transition-state theory on r²SCAN+rVV10 (no better than guessing on published processes) gives the initial uptake of tetrakis(dimethylamido)hafnium after the inhibitor benzotriazole (100 Pa; a layer with a one-molecule gap in each cell wherever it stays) on bare Cu(111) versus amorphous SiO2 with 4.1 OH per nm² (precursor at 10 Pa) (remark: this method missed its lab check on sticking probabilities; first steps on ideal surfaces, not a film's selectivity; one patch of a glass that a learned potential made; the limits are for a further step that takes 1 s or no time; the slab has a lower form; this approach missed its lab check on selectivity; uptake on Cu(111) may be too high; uptake on SiO2 may be too low) a lower bound on the orders of magnitude by which uptake is faster on Cu(111) than on SiO2 at 250 °C of -18.3, a lower bound on the orders of magnitude by which uptake is faster on Cu(111) than on SiO2 at 350 °C of -16.8, an upper limit of log10 of the uptake rate on Cu(111) over that on SiO2 at 250 °C of -15.2 and an upper limit of log10 of the uptake rate on Cu(111) over that on SiO2 at 350 °C of -13.0.